Computed values

With HSE06, we obtain for near-interfacial V_O defect containing 2 added F atoms, a-HfO2 on a-In2O3 (5.4 Å from interface 1 on the amorphous HfO2 side) (remark: one site in one model; shallow levels aren't counted) a most stable charge state over the full E_F range of the a-In2O3 bandgap of 0.00 e.